Calculated properties

Task: estimate the SevenNet-0 (machine-learned potential) result for In5AlAs6 [R3].
Answer: incompressibility 46 GPa

Q: What does HSE06 hybrid DFT give for CsBrF2 [R-3m]?
A: The computed E_g (direct) is 4.994 eV.